Relaxed structures from a DFT study of an ordered monolayer of the carboxylic acid C9H18O2 (R-COOH → RCOO* + ½ H2, R = octyl) on bare Ti(0001)

They can include metastable forms, forms that only their symmetry keeps from distorting, and reference structures, such as a clean host or a free molecule. Many lattices were held, and may come from another functional. Learned potentials proposed many of the starting structures, and made any amorphous part.

A slab (18 C, 34 H, 4 O and 20 Ti atoms), relaxed in rev-vdW-DF2 with the first 10 atoms held:
76
Lattice="-7.319 2.5354 0 0 -5.0707 0 0 0 42" pbc="T T F"
Ti -2.928 -3.38 1
Ti 0 -3.381 1
Ti -4.391 -0.845 1
Ti -1.464 -0.845 1
Ti -5.855 1.69 1
Ti -1.464 -4.226 3.313
Ti -5.855 -1.69 3.313
Ti -2.928 -1.69 3.313
Ti 0 -1.69 3.313
Ti -4.391 0.845 3.313
Ti -2.815 -3.396 5.57
Ti -4.451 -0.972 5.593
Ti -1.465 -0.812 5.711
Ti -6.009 1.87 5.746
Ti -7.224 -0.618 5.791
Ti -4.293 0.813 7.659
Ti -3.013 -1.738 7.769
Ti -1.427 -4.128 7.935
Ti -5.835 -1.564 8.109
Ti -7.306 1.111 8.21
O -2.838 -0.064 9.029
O -4.438 -2.717 9.103
O -5.661 0.3 9.127
O -1.601 -2.085 9.233
C -1.647 -0.665 9.586
C -5.592 1.678 9.651
C -1.653 -0.515 11.085
H -0.754 -3.619 11.204
C -5.455 1.543 11.156
H -2.51 -3.598 11.259
H -4.549 0.927 11.333
H -0.796 -1.076 11.486
H -2.56 -1.03 11.463
H -6.301 0.936 11.522
C -1.628 -4.155 11.617
H -4.48 -1.651 11.593
H -6.234 -1.597 11.763
C -5.35 -2.231 11.951
C -1.579 -4.162 13.145
H -0.575 -2.267 13.448
H -0.724 -4.781 13.478
C -5.219 -2.504 13.453
H -2.334 -2.16 13.506
H -2.479 0.39 13.529
H -4.33 -3.138 13.636
C -1.48 -2.792 13.81
H -6.084 1.964 13.792
H -4.236 -0.653 13.993
H -5.995 -0.586 14.081
C -5.127 -1.235 14.3
C -1.435 -2.897 15.333
H -0.582 -3.535 15.631
H -2.34 -3.433 15.683
H -0.427 -1.021 15.713
C -5.065 -1.503 15.804
H -2.187 -0.911 15.75
H -4.196 -2.149 16.031
C -1.338 -1.554 16.05
H -5.956 -2.088 16.107
H -4.089 0.349 16.353
H -5.849 0.425 16.394
C -4.99 -0.227 16.643
C -1.315 -1.691 17.572
H -0.461 -2.326 17.869
H -2.22 -2.238 17.897
H -0.325 -4.871 18.003
H -2.095 0.293 18.027
C -4.964 -0.48 18.151
C -1.238 -0.347 18.29
H -5.861 -1.058 18.439
H -4.102 -1.125 18.398
H -4.007 -3.672 18.718
H -5.78 1.442 18.786
C -4.901 0.805 18.974
H -1.229 -0.465 19.386
H -4.863 0.594 20.054

A slab (18 C, 34 H, 4 O and 20 Ti atoms), relaxed in rev-vdW-DF2 with the first 10 atoms held:
76
Lattice="-7.319 2.5354 0 0 -5.0707 0 0 0 42" pbc="T T F"
Ti -2.928 -3.38 1
Ti 0 -3.381 1
Ti -4.391 -0.845 1
Ti -1.464 -0.845 1
Ti -5.855 1.69 1
Ti -1.464 -4.226 3.313
Ti -5.855 -1.69 3.313
Ti -2.928 -1.69 3.313
Ti 0 -1.69 3.313
Ti -4.391 0.845 3.313
Ti -2.943 -3.582 5.641
Ti -0.112 -3.269 5.628
Ti -1.257 -0.728 5.626
Ti -4.464 -0.785 5.652
Ti -5.818 1.649 5.742
Ti -2.851 -1.722 7.537
Ti -5.799 -1.644 7.935
Ti -1.632 -4.371 8.027
Ti -0.145 -1.704 8.143
Ti -4.551 0.871 8.087
O -4.1 -2.263 9.009
O -0.104 -3.56 9.112
O -3.134 -0.171 9.092
C -4.29 -0.932 9.509
O -6.422 1.952 9.453
C -0.289 -4.932 9.653
C -4.538 -0.845 11.016
H -1.687 -4.305 11.143
C -0.713 0.246 11.099
H -5.55 -0.425 11.174
H -5.086 -2.91 11.313
H -1.519 -1.755 11.272
H -3.834 -0.098 11.425
H -7.306 -1.643 11.632
H -3.401 -2.566 11.712
H -7.139 0.925 11.737
C -4.429 -2.165 11.79
C -0.8 -1.103 11.803
C -4.82 -2.013 13.262
H -5.821 -1.542 13.322
C -1.197 -0.942 13.269
H -2.196 -0.468 13.329
H -5.555 1.039 13.517
H -1.897 -2.968 13.578
H -4.133 -1.313 13.772
H -0.501 -0.232 13.755
C -4.855 -3.34 14.022
H -0.202 -2.716 14
H -3.861 1.245 13.968
C -1.206 -2.25 14.056
C -5.262 -3.183 15.488
H -6.262 -2.708 15.536
C -1.594 -2.058 15.521
H -2.594 -1.584 15.572
H -2.294 -4.079 15.843
H -5.98 -0.135 15.775
H -4.574 -2.475 15.987
H -0.899 -1.339 15.993
H -4.293 0.1 16.234
H -0.608 -3.823 16.293
C -1.611 -3.355 16.327
C -5.292 0.576 16.271
C -5.715 0.754 17.731
C -2.031 -3.157 17.784
H -3.029 -2.682 17.805
H -6.714 1.229 17.757
H -6.413 -1.29 18.033
H -2.72 -0.129 18.101
H -5.032 1.466 18.227
H -1.346 -2.439 18.269
C -5.75 -0.555 18.516
H -4.747 -1.009 18.577
C -2.065 0.613 18.583
H -1.06 0.166 18.656
H -6.109 -0.403 19.546
H -2.433 0.774 19.609

A slab (18 C, 34 H, 4 O and 20 Ti atoms), relaxed in rev-vdW-DF2 with the first 10 atoms held:
76
Lattice="-7.319 2.5354 0 0 -5.0707 0 0 0 42" pbc="T T F"
Ti -2.928 -3.38 1
Ti 0 -3.381 1
Ti -4.391 -0.845 1
Ti -1.464 -0.845 1
Ti -5.855 1.69 1
Ti -1.464 -4.226 3.313
Ti -5.855 -1.69 3.313
Ti -2.928 -1.69 3.313
Ti 0 -1.69 3.313
Ti -4.391 0.845 3.313
Ti -4.429 -0.818 5.528
Ti -3.018 -3.533 5.616
Ti -1.292 -0.665 5.693
Ti -5.861 1.514 5.699
Ti -0.228 -3.215 5.783
Ti -5.791 -1.726 7.643
Ti -2.869 -1.601 7.615
Ti -4.408 0.732 8.054
Ti -1.41 -4.203 8.185
Ti -0.117 -1.716 8.296
O -2.942 -3.309 9.115
O -7.021 -2.268 9.179
O -5.881 -0.217 9.161
O -1.832 -1.263 9.392
C -3.057 -1.932 9.639
C -7.079 -0.909 9.666
H -4.5 -2.433 11.11
C -3.503 -1.955 11.071
C -7.175 -0.891 11.175
H -0.605 -1.402 11.342
H -4.273 0.059 11.266
H -0.801 -3.949 11.419
H -2.817 -2.629 11.628
H -6.364 -1.515 11.6
H -2.554 -0.102 11.636
H -6.199 0.98 11.687
C -3.535 -0.595 11.762
C -7.179 0.488 11.837
C -3.857 -0.734 13.25
C -0.174 -2.141 13.331
H -4.83 -1.251 13.368
H -1.148 -2.654 13.459
H -0.98 -0.144 13.548
H -4.639 1.265 13.538
H -3.111 -1.4 13.723
H -6.751 -0.254 13.833
H -2.921 -3.968 13.906
H -6.581 2.267 13.932
C -0.232 -0.791 14.044
C -3.898 0.591 14.007
C -0.574 -0.92 15.528
C -4.228 0.419 15.49
H -1.549 -1.436 15.629
H -5.2 -0.104 15.587
H -1.362 -3.991 15.781
H -5.016 -2.659 15.788
H -3.483 -0.253 15.956
H -7.155 0.953 16.018
H -3.307 -2.823 16.191
H -6.973 -1.61 16.189
C -0.632 -4.659 16.274
C -4.285 -3.338 16.267
C -4.652 1.552 17.741
H -1.978 -0.249 17.825
C -0.999 0.261 17.751
H -5.63 1.038 17.805
H -1.765 -2.787 18.018
H -5.421 -1.501 18.039
H -0.275 -0.412 18.244
H -3.926 0.873 18.22
C -1.057 -3.479 18.497
H -0.072 -2.985 18.507
C -4.714 -2.201 18.51
H -3.729 -1.707 18.53
H -1.372 -3.611 19.545
H -5.032 -2.352 19.554

A slab (18 C, 34 H, 4 O and 20 Ti atoms), relaxed in rev-vdW-DF2 with the first 10 atoms held:
76
Lattice="-7.319 2.5354 0 0 -5.0707 0 0 0 42" pbc="T T F"
Ti -2.928 -3.38 1
Ti 0 -3.381 1
Ti -4.391 -0.845 1
Ti -1.464 -0.845 1
Ti -5.855 1.69 1
Ti -1.464 -4.226 3.313
Ti -5.855 -1.69 3.313
Ti -2.928 -1.69 3.313
Ti 0 -1.69 3.313
Ti -4.391 0.845 3.313
Ti -1.442 -0.98 5.644
Ti -7.291 -0.771 5.606
Ti -3.116 -3.268 5.681
Ti -4.241 -0.731 5.732
Ti -5.889 1.634 5.699
Ti -1.391 -4.165 7.663
Ti -5.787 -1.637 7.808
Ti -2.823 -1.674 8.02
Ti -7.309 0.963 7.998
Ti -4.387 0.877 8.082
O -7.293 -2.21 9.125
O -1.138 -2.704 9.185
O -4.434 -2.365 9.191
O -3.514 -0.298 9.453
C -4.722 -0.99 9.636
C -1.124 -4.072 9.663
C -1.466 -4.195 11.115
C -5.232 -0.884 11.065
H -6.301 -0.621 11.07
H -2.505 -3.832 11.207
H -1.996 -1.222 11.198
H -5.57 -2.973 11.472
H -4.698 -0.026 11.513
H -0.841 -3.486 11.694
H -0.329 -0.887 11.69
C -1.367 -0.511 11.756
H -3.947 -2.418 11.888
C -5.014 -2.13 11.918
C -1.809 -0.445 13.223
H -2.845 -0.053 13.261
C -5.45 -1.925 13.366
H -6.481 -1.52 13.386
H -2.419 -2.508 13.499
H -6.057 1.106 13.724
H -4.816 -1.151 13.839
H -1.191 0.3 13.759
H -0.735 -2.194 13.93
C -1.757 -1.77 13.986
H -4.377 1.44 14.148
C -5.399 1.864 14.191
C -2.159 -1.616 15.456
H -3.17 -1.165 15.507
C -5.804 -3.007 15.649
H -6.813 -2.55 15.687
H -2.843 -3.646 15.779
H -1.485 -0.889 15.945
H -6.497 0.046 15.995
H -5.126 -2.272 16.122
H -1.15 -3.385 16.198
C -2.155 -2.921 16.252
H -4.802 0.304 16.407
C -5.804 0.771 16.462
C -2.546 -2.732 17.719
H -3.544 -2.258 17.765
C -6.191 0.973 17.927
H -7.188 1.449 17.971
H -3.249 0.303 18.066
H -1.853 -2.015 18.193
H -6.872 -1.069 18.26
H -5.495 1.691 18.396
H -1.562 -4.496 18.543
C -2.562 -4.035 18.516
C -6.206 -0.328 18.727
H -5.2 -0.775 18.777
H -2.879 -3.869 19.558
H -6.551 -0.168 19.761

A slab (9 C, 17 H, 2 O and 12 Ti atoms), relaxed in rev-vdW-DF2 with the first 6 atoms held:
40
Lattice="4.3914 2.5354 0 -4.3914 2.5354 0 0 0 42" pbc="T T F"
Ti -2.928 1.69 1
Ti 0 1.69 1
Ti 2.928 1.69 1
Ti -1.464 0.845 3.313
Ti 1.464 0.845 3.313
Ti 0 3.381 3.313
Ti 2.776 1.748 5.65
Ti -0.001 1.502 5.719
Ti -2.772 1.744 5.655
Ti -0.007 3.393 7.657
Ti -2.911 3.316 8.005
Ti 2.909 3.315 8.024
O 1.189 2.503 9.101
O -1.163 2.471 9.165
C 0.028 1.721 9.536
H 3.372 2.156 10.903
C 0.131 1.448 11.016
H 1.131 1.001 11.17
H 0.126 2.41 11.572
C 3.463 3.034 11.573
H 2.472 3.526 11.574
H -1.734 3.278 12.936
H 0.426 4.598 12.941
C 3.829 2.562 12.982
H -0.426 0.904 13.644
C -1.573 4.141 13.612
H 1.835 2.108 13.7
H -0.152 3.123 14.883
H -2.309 1.814 14.966
C -1.132 3.631 14.984
C -2.129 2.677 15.637
H -3.109 3.184 15.742
H -0.953 4.493 15.655
H -0.696 1.661 16.897
C -1.675 2.167 17.006
H 1.532 2.87 17.017
H -1.495 3.03 17.673
C 1.714 3.751 17.654
H 0.742 4.248 17.811
H 2.068 3.391 18.633

A slab (9 C, 17 H, 2 O and 12 Ti atoms), relaxed in rev-vdW-DF2 with the first 6 atoms held:
40
Lattice="4.3914 2.5354 0 -4.3914 2.5354 0 0 0 42" pbc="T T F"
Ti -2.928 1.69 1
Ti 0 1.69 1
Ti 2.928 1.69 1
Ti -1.464 0.845 3.313
Ti 1.464 0.845 3.313
Ti 0 3.381 3.313
Ti -0.03 1.528 5.651
Ti -2.805 1.8 5.655
Ti 2.756 1.787 5.722
Ti 0.005 3.369 7.656
Ti -1.514 0.894 8.01
Ti 1.395 0.863 8.031
O -0.166 4.85 9.102
O -1.371 2.828 9.169
C -1.424 4.234 9.539
H 0.63 1.846 10.913
C 2.788 1.927 11.019
H 2.901 3.017 11.171
C 1.437 1.484 11.58
H -3.024 2.915 11.58
H -0.771 3.977 11.573
H -0.945 1.934 12.946
C 1.216 2.035 12.991
H 1.283 3.141 12.952
C -0.118 1.642 13.622
H -0.176 0.539 13.714
H 2.044 1.71 13.651
H -0.292 3.387 14.886
H -2.498 2.156 14.977
C -0.337 2.285 14.992
C -1.658 1.896 15.651
H 0.502 2.015 15.662
H 2.692 3.33 15.769
H -1.849 3.658 16.888
H -4.054 2.404 17.029
C -1.877 2.559 17.012
C -3.193 2.15 17.67
H -1.033 2.308 17.68
H 1.166 3.597 17.846
H -3.337 2.65 18.64

A slab (9 C, 17 H, 2 O and 12 Ti atoms), relaxed in rev-vdW-DF2 with the first 6 atoms held:
40
Lattice="4.3914 2.5354 0 -4.3914 2.5354 0 0 0 42" pbc="T T F"
Ti -2.928 1.69 1
Ti 0 1.69 1
Ti 2.928 1.69 1
Ti -1.464 0.845 3.313
Ti 1.464 0.845 3.313
Ti 0 3.381 3.313
Ti -0.175 1.794 5.723
Ti 3.056 1.802 5.653
Ti 1.428 4.059 5.652
Ti -2.919 3.375 7.648
Ti -0.05 3.426 8.034
Ti 2.859 3.401 8.019
O 0.099 0.26 9.108
O 1.284 2.301 9.139
C 0.037 1.659 9.551
C -0.143 1.702 11.051
H -1.123 1.234 11.268
H -3.209 2.556 11.294
H -0.226 2.759 11.367
C 0.962 0.967 11.823
H 1.895 1.561 11.795
C 0.58 0.642 13.268
H 3.995 2.652 13.268
H 1.806 3.939 13.345
H 0.422 1.574 13.845
C -2.78 2.297 13.972
H -1.812 2.834 14.036
H 0.206 3.855 15.288
H 2.379 2.576 15.387
C 1.181 4.376 15.365
H -3.392 2.725 16.006
C 2.191 3.451 16.04
H -1.227 1.437 16.129
H 0.781 2.437 17.325
C 1.75 2.964 17.42
H -1.424 3.689 17.461
C 2.773 2.044 18.082
H 1.557 3.836 18.071
H 3.736 2.561 18.223
H 2.432 1.696 19.07

A slab (9 C, 17 H, 2 O and 12 Ti atoms), relaxed in rev-vdW-DF2 with the first 6 atoms held:
40
Lattice="4.3914 2.5354 0 -4.3914 2.5354 0 0 0 42" pbc="T T F"
Ti -2.928 1.69 1
Ti 0 1.69 1
Ti 2.928 1.69 1
Ti -1.464 0.845 3.313
Ti 1.464 0.845 3.313
Ti 0 3.381 3.313
Ti -0.157 1.744 5.655
Ti 1.464 4.033 5.719
Ti -1.31 4.281 5.65
Ti 1.468 0.857 7.652
Ti -0.015 3.319 8.014
Ti 2.94 3.316 8.019
O -4.108 2.508 9.116
O -1.763 2.471 9.145
C -2.954 1.725 9.546
C 1.426 3.961 11.046
H -0.736 3.826 11.122
H 1.69 2.897 11.19
H -2.162 2.015 11.529
H -0.085 0.274 11.744
C 0.085 4.252 11.727
H 0.101 2.584 13.103
C -0.004 3.687 13.143
H -2.166 3.747 13.178
C -1.321 4.047 13.83
H 0.845 4.049 13.755
H 2.997 2.614 13.924
H -1.441 2.304 15.104
H 0.731 0.974 15.219
C -1.499 3.406 15.205
C 1.576 1.249 15.881
H -0.652 3.691 15.859
H 1.524 2.351 15.987
H -2.972 2.034 17.138
C -3.014 3.134 17.25
H -0.8 0.722 17.285
C 0.062 0.999 17.914
H -2.167 3.403 17.907
H 0.016 2.089 18.072
H -0.066 0.512 18.894

A slab (18 C, 34 H, 4 O and 28 Ti atoms), relaxed in rev-vdW-DF2 with the first 14 atoms held:
84
Lattice="-10.2465 2.5354 0 0 -5.0707 0 0 0 42" pbc="T T F"
Ti -5.855 -3.381 1
Ti -2.928 -3.381 1
Ti 0 -3.381 1
Ti -7.319 -0.845 1
Ti -4.391 -0.845 1
Ti -1.464 -0.845 1
Ti -8.783 1.69 1
Ti -1.464 -4.226 3.313
Ti -8.783 -1.69 3.313
Ti -5.855 -1.69 3.313
Ti -2.928 -1.69 3.313
Ti 0 -1.69 3.313
Ti -7.319 0.845 3.313
Ti -4.391 0.845 3.313
Ti -5.997 -3.313 5.623
Ti -7.143 -0.808 5.647
Ti -8.802 1.57 5.627
Ti -0.088 -3.397 5.651
Ti -2.801 -3.332 5.75
Ti -4.386 -1.065 5.697
Ti -1.536 -0.738 5.752
Ti -8.745 -1.621 7.664
Ti -4.468 0.776 7.657
Ti -10.185 0.899 7.841
Ti -7.384 0.804 7.862
Ti -5.877 -1.836 8.022
Ti -1.413 -4.162 8.105
Ti -2.913 -1.666 8.077
O -4.279 -2.803 9.127
O -9.925 -2.569 9.109
O -7.572 -2.625 9.094
O -3.094 0.236 9.129
C -8.769 1.697 9.465
C -3.064 -3.456 9.606
H -7.479 -0.383 10.517
C -8.747 1.317 10.922
C -3.022 -3.434 11.121
H -9.681 0.761 11.13
H -6.607 1.032 11.132
H -1.755 -0.108 11.167
C -7.537 0.444 11.257
H -3.973 -3.878 11.489
H -0.894 -3.673 11.493
H -3.01 -2.38 11.456
H -8.764 -2.841 11.552
C -1.839 -4.213 11.7
H -6.384 -1.895 12.204
C -7.586 -0.153 12.661
H -8.534 -0.714 12.786
H -5.458 -0.525 12.828
H -0.804 -1.246 13.046
C -6.409 -1.082 12.956
C -1.966 -4.507 13.196
H -2.942 0.075 13.384
H -7.616 0.66 13.413
H -10.116 -2.375 13.563
C -0.844 -0.348 13.696
H -1.981 -3.564 13.777
H -5.288 -3.451 13.958
C -6.465 -1.678 14.362
H -7.421 -2.225 14.487
H -4.345 -2.077 14.546
C -5.304 -2.615 14.686
H -10.063 -0.072 14.869
H -6.492 -0.857 15.105
C -0.978 -0.805 15.148
H -1.951 -1.317 15.285
H -9.122 1.308 15.441
C -10.094 0.789 15.565
H -4.172 0.103 15.744
H -1 0.074 15.821
C -5.367 -3.177 16.107
H -6.325 1.356 16.239
H -3.238 -3.582 16.345
C -4.202 0.961 16.436
H -9.01 -1.531 16.69
H -5.389 -2.338 16.827
C -10.205 0.27 16.998
H -0.924 -2.792 17.121
H -8.085 -0.145 17.308
C -9.055 -0.666 17.373
H -4.272 0.564 17.46
H -10.234 1.126 17.697
H -9.16 -1.053 18.399

A slab (18 C, 34 H, 4 O and 28 Ti atoms), relaxed in rev-vdW-DF2 with the first 14 atoms held:
84
Lattice="-10.2465 2.5354 0 0 -5.0707 0 0 0 42" pbc="T T F"
Ti -5.855 -3.381 1
Ti -2.928 -3.381 1
Ti 0 -3.381 1
Ti -7.319 -0.845 1
Ti -4.391 -0.845 1
Ti -1.464 -0.845 1
Ti -8.783 1.69 1
Ti -1.464 -4.226 3.313
Ti -8.783 -1.69 3.313
Ti -5.855 -1.69 3.313
Ti -2.928 -1.69 3.313
Ti 0 -1.69 3.313
Ti -7.319 0.845 3.313
Ti -4.391 0.845 3.313
Ti -5.85 -3.557 5.632
Ti -4.329 -0.82 5.613
Ti -0.074 -3.521 5.677
Ti -7.496 -0.752 5.739
Ti -1.537 -0.787 5.676
Ti -8.644 1.809 5.655
Ti -2.987 -3.349 5.76
Ti -5.844 -1.762 7.669
Ti -10.187 0.852 7.663
Ti -2.916 -1.615 7.898
Ti -4.539 0.761 7.936
Ti -1.542 -4.167 8.024
Ti -8.833 -1.669 8.032
Ti -7.387 0.877 8.011
O -1.347 -2.26 9.069
O -5.985 -0.21 9.098
O -0.211 -0.203 9.145
O -7.217 -2.217 9.203
C -1.446 -0.87 9.508
C -7.252 -0.805 9.539
H -3.778 -1.463 10.581
H -9.599 -0.778 10.852
C -1.75 -0.794 10.982
C -7.457 -0.52 11.009
H -7.418 0.582 11.12
H -1.92 0.27 11.233
H -2.734 -2.697 11.299
C -2.986 -1.621 11.347
H -8.762 -2.149 11.595
H -0.871 -1.129 11.571
C -8.784 -1.043 11.556
H -6.607 -0.928 11.591
H -5.37 -2.411 12.342
C -3.56 -1.275 12.718
H -3.966 -0.245 12.681
H -0.97 -3.51 12.815
C -9.117 -0.476 12.939
H -9.235 0.624 12.859
C -4.661 -2.234 13.176
H -4.219 -3.222 13.403
C -0.138 -3.621 13.537
H -2.75 -1.257 13.474
H -8.267 -0.639 13.627
H -10.237 -2.177 13.66
H -7.269 -2.789 14.06
H -5.846 -0.722 14.151
C -5.419 -1.715 14.395
H -2.57 -3.812 14.731
H -0.803 -1.941 14.721
C -0.563 -3.012 14.871
C -6.54 -2.631 14.881
H -6.131 1.438 15.117
H -4.705 -1.538 15.224
C -1.768 -3.722 15.489
H -9.964 -0.502 15.584
H -1.482 0.312 15.753
H -9.158 1.967 15.772
H -7.643 -1.062 15.865
C -7.266 -2.073 16.106
H -2.627 -1.992 16.452
H -4.323 -3.893 16.596
C -8.423 -2.951 16.579
C -2.327 -3.021 16.727
H -6.537 -1.937 16.927
H -8.063 1.125 16.892
C -3.518 -3.759 17.339
H -8.952 -2.503 17.435
H -1.524 -2.914 17.481
H -3.223 0.309 17.691
H -3.94 -3.215 18.198

A slab (18 C, 34 H, 4 O and 28 Ti atoms), relaxed in rev-vdW-DF2 with the first 14 atoms held:
84
Lattice="-10.2465 2.5354 0 0 -5.0707 0 0 0 42" pbc="T T F"
Ti -5.855 -3.381 1
Ti -2.928 -3.381 1
Ti 0 -3.381 1
Ti -7.319 -0.845 1
Ti -4.391 -0.845 1
Ti -1.464 -0.845 1
Ti -8.783 1.69 1
Ti -1.464 -4.226 3.313
Ti -8.783 -1.69 3.313
Ti -5.855 -1.69 3.313
Ti -2.928 -1.69 3.313
Ti 0 -1.69 3.313
Ti -7.319 0.845 3.313
Ti -4.391 0.845 3.313
Ti -2.785 -3.288 5.645
Ti -10.24 -1.082 5.64
Ti -1.708 -0.765 5.627
Ti -5.926 -3.374 5.72
Ti -4.464 -1.021 5.67
Ti -8.633 1.777 5.654
Ti -7.394 -0.712 5.775
Ti -0.011 -1.663 7.541
Ti -4.265 0.801 7.684
Ti -1.43 -4.313 7.909
Ti -2.987 -1.77 7.939
Ti -8.837 -1.558 8.036
Ti -5.927 -1.648 8.008
Ti -7.292 0.954 8.104
O -4.499 -2.68 9.096
O -10.154 2.363 9.094
O -9.009 0.329 9.176
O -5.632 0.33 9.164
C -5.695 -3.352 9.586
C -0.008 -1.557 9.557
H -1.658 -3.437 10.534
C -0.483 -1.675 10.968
H -7.501 0.498 11.048
C -5.82 -3.197 11.091
H -1.297 -0.934 11.057
H -6.253 -2.2 11.288
C -1.027 -3.047 11.365
H -0.203 -3.772 11.494
H -4.805 -3.201 11.538
C -6.683 0.783 11.735
H -9.931 1.181 11.672
H -6.068 -0.125 11.865
H -3.018 0.302 12.23
H -2.719 -2.255 12.433
C -1.89 -2.964 12.625
H -8.018 -3.058 12.907
H -8.675 -0.487 12.969
C -2.473 -4.301 13.076
C -7.306 1.18 13.072
H -1.652 0.074 13.335
H -1.301 -2.522 13.452
C -8.031 0.002 13.727
H -6.533 1.574 13.76
H -4.252 -3.486 13.993
H -4.547 -0.91 13.97
H -7.288 -0.763 14.024
C -3.417 -4.157 14.27
H -9.649 1.125 14.616
H -10.116 -1.398 14.778
C -3.977 -0.412 14.781
C -8.891 0.38 14.932
H -3.141 -1.096 15.026
H -2.884 -3.646 15.094
C -9.592 -0.822 15.567
H -8.27 0.889 15.694
H -6.016 -2.098 15.772
H -5.714 0.418 15.767
H -8.833 -1.51 15.987
C -4.872 -0.255 16.012
H -1.127 -2.325 16.217
C -5.411 -1.584 16.538
H -1.501 0.243 16.56
C -0.349 -2.978 16.656
H -4.588 -2.262 16.818
H -4.3 0.254 16.809
C -1.001 -4.194 17.311
H -6.047 -1.442 17.426
H -10.088 0.169 17.425
H -0.25 -4.82 17.819
H -1.756 -3.901 18.058

A slab (18 C, 34 H, 4 O and 28 Ti atoms), relaxed in rev-vdW-DF2 with the first 14 atoms held:
84
Lattice="-10.2465 2.5354 0 0 -5.0707 0 0 0 42" pbc="T T F"
Ti -5.855 -3.381 1
Ti -2.928 -3.381 1
Ti 0 -3.381 1
Ti -7.319 -0.845 1
Ti -4.391 -0.845 1
Ti -1.464 -0.845 1
Ti -8.783 1.69 1
Ti -1.464 -4.226 3.313
Ti -8.783 -1.69 3.313
Ti -5.855 -1.69 3.313
Ti -2.928 -1.69 3.313
Ti 0 -1.69 3.313
Ti -7.319 0.845 3.313
Ti -4.391 0.845 3.313
Ti -2.849 -3.392 5.608
Ti -0.061 -3.387 5.599
Ti -4.401 -1.035 5.666
Ti -1.514 -0.902 5.727
Ti -7.18 -0.695 5.657
Ti -8.9 1.555 5.676
Ti -6.083 -3.248 5.763
Ti -4.37 0.832 7.64
Ti -8.699 -1.601 7.666
Ti -1.469 -4.342 7.866
Ti -3.03 -1.825 7.937
Ti -0.112 -1.821 8.054
Ti -5.929 -1.528 8.092
Ti -7.405 1.098 8.166
O -4.54 -2.693 9.127
O -10.142 -1.148 9.087
O -5.722 0.34 9.126
O -9.064 1.869 9.206
C -0.042 -5.054 9.511
C -5.754 -3.339 9.581
H -1.472 -1.92 10.63
C -0.457 -0.044 10.962
H -7.627 0.472 10.957
H -1.298 -4.404 11.054
C -5.926 -3.242 11.086
H -6.384 -2.261 11.309
C -0.918 -1.416 11.452
H -4.929 -3.251 11.572
H -9.883 -2.184 11.597
H -0.049 -2.061 11.679
H -6.186 -0.215 11.711
C -6.797 0.703 11.654
H -2.813 -3.209 12.365
H -2.715 -0.677 12.376
C -1.845 -1.301 12.663
H -8.658 -0.747 12.872
H -8.168 1.796 12.917
C -7.403 1.002 13.024
C -2.35 -2.64 13.195
H -1.496 -3.252 13.544
H -1.334 -0.75 13.477
C -8.033 -0.247 13.64
H -6.632 1.409 13.706
H -7.232 -0.972 13.887
H -4.223 -1.881 13.966
H -4.381 0.691 14.079
C -3.366 -2.484 14.327
H -9.724 0.69 14.599
H -9.968 -1.852 14.683
C -3.876 -3.81 14.885
C -8.893 0.013 14.875
H -2.91 -1.895 15.147
H -3.017 0.638 15.198
C -9.461 -1.27 15.479
H -8.301 0.554 15.639
H -5.685 -3.007 15.761
H -8.629 -1.911 15.834
H -5.872 -0.475 15.824
C -4.833 -3.643 16.067
H -1.03 -2.935 16.258
H -1.265 -0.389 16.44
C -0.199 -3.566 16.624
C -5.351 0.097 16.61
H -4.317 -3.088 16.872
H -4.523 -0.529 16.978
C -0.756 -4.86 17.214
H -9.947 -0.445 17.418
H -6.058 0.243 17.442
H -10.198 2.121 17.633
H -1.483 -4.663 18.017
